AuCdKS<sub>2</sub> in P2/c, No. 13, (010) face, thickness t = 10.7 Å; DFT-PBEsol; surface energy 0.46 J/m²